Calculated properties

[PBEsol] trigonal ordered Mg0.5Zn0.5Te (P3m1), -1.6% (0001) biaxial strain (remark: without LO-TO splitting): top optical phonon = 271 cm-1